Computed values

[r2SCAN] H6Li4Os in R-3c: average frequency weighted by the Li partial VDOS = 314 cm^-1, average frequency weighted by the Os partial VDOS = 129 cm^-1, average frequency weighted by the H partial VDOS = 1065 cm^-1
[r2SCAN] Ga3InN4 in P-43m: high-frequency dielectric constant ε_∞ = 6.15, ε_ion = 4.82, refraction index = 2.48, birefringence Δn = 0.000, optical reflectivity at photon energies below E_g = 0.181, optical polarizability = 14.9 Å³ per formula unit
[r²SCAN with spin–orbit coupling] Cu2ScTe4Y in P2/m (remark: The undoped crystal's own electrons and holes change the coefficient by 10 μV/K or more up to 10¹⁸ per cm³ at 300 K, up to 10¹⁹ at 600 K and up to 10²⁰ at 900 K, and the second set's often at heavier doping and lower temperature too. Those values hang on the gap, and on giving electrons and holes the same relaxation time. r2SCAN usually makes a gap too narrow. HSE06 gives these bands a gap of 0.49 eV): lowest principal conductivity over scattering time at 300 K without doping = 0.044 ×10¹⁸ per Ω m s, lowest principal conductivity over scattering time at 600 K without doping = 0.47 ×10¹⁸ per Ω m s, lowest principal conductivity over scattering time at 900 K without doping = 1.6 ×10¹⁸ per Ω m s
[r2SCAN] ordered GaAs0.875P0.125 in F-43m: one-dimensional r.m.s. amplitude of vibration of gallium atoms at 0 K = 0.043 Å, one-dimensional r.m.s. amplitude of vibration of arsenic atoms at 0 K = 0.040 Å, one-dimensional r.m.s. amplitude of vibration of phosphorus atoms at 0 K = 0.047 Å
[r2SCAN] Be2CaN2 in I4/mcm, at 600 K: third- to second-order force ratio F_3/F_2 in percent at classical thermal displacements = 19, four-phonon percentage of the total scattering rate of heat-carrying phonons = 23, coherence contribution to lattice thermal conductivity in percent = 9
[r²SCAN+U] Mn5O8 in C2/m, at 600 K: upper cut-off frequency enclosing 50% of the integrated spectral thermal conductivity κ(ω) for 100 nm grains = 101 cm^-1, upper cut-off frequency enclosing 90% of the integrated spectral thermal conductivity κ(ω) for 100 nm grains = 344 cm^-1
[r2SCAN] T′-phase CuNd2O4: one-dimensional r.m.s. amplitude of vibration of neodymium atoms at 0 K = 0.031 Å, one-dimensional r.m.s. amplitude of vibration of copper atoms at 0 K = 0.039 Å, one-dimensional r.m.s. amplitude of vibration of oxygen atoms at 0 K = 0.057 Å
[r²SCAN+rVV10] AsCaMgSbSr in Cmc2_1: RMS atomic displacement (Sr, a axis, 298 K) = 0.110 Å, root-mean-square displacement of strontium atoms along b at 298 K = 0.098 Å, square root of the c-axis mean-square displacement (MSD) of Sr at 298 K = 0.120 Å, RMS atomic displacement (Ca, a axis, 298 K) = 0.105 Å, root-mean-square displacement of calcium atoms along b at 298 K = 0.107 Å, square root of the c-axis mean-square displacement (MSD) of Ca at 298 K = 0.091 Å
[r2SCAN] BO9Tb3W in P6_3, at 600 K: phonon thermal conductivity = 1.8 W/(m·K), isotopically pure lattice thermal conductivity = 1.8 W/(m·K), κ_L at 100 nm grain size = 1.6 W/(m·K), thermal diffusivity of the lattice = 0.57 mm²/s, volumetric heat capacity at constant volume = 3.12 MJ/(m³ K), heat-capacity-weighted mean anharmonic linewidth relative to frequency (%) = 5.2
[r2SCAN] MgO6RhSr2 in I4/m: mean onsite force constant of the strontium atoms = 89 N/m, mean onsite force constant of the magnesium atoms = 170 N/m, mean onsite force constant of the rhodium atoms = 638 N/m, mean onsite force constant of the oxygen atoms = 179 N/m
[r²SCAN+rVV10] In2GeS in I-42d: square root of the c-axis mean-square displacement (MSD) of In at 298 K = 0.122 Å, rms thermal displacement of In atoms normal to the c axis at 298 K = 0.124 Å, square root of the c-axis mean-square displacement (MSD) of Ge at 298 K = 0.117 Å, rms thermal displacement of Ge atoms normal to the c axis at 298 K = 0.120 Å, square root of the c-axis mean-square displacement (MSD) of S at 298 K = 0.108 Å, rms thermal displacement of S atoms normal to the c axis at 298 K = 0.110 Å
[r2SCAN] MgO6Ta2 in Pmn2_1, at 600 K: phonon thermal conductivity = 2.9 W/(m·K), isotopically pure lattice thermal conductivity = 2.9 W/(m·K), κ_L at 100 nm grain size = 2.6 W/(m·K), thermal diffusivity of the lattice = 0.90 mm²/s, volumetric heat capacity at constant volume = 3.23 MJ/(m³ K), heat-capacity-weighted mean anharmonic linewidth relative to frequency (%) = 6.8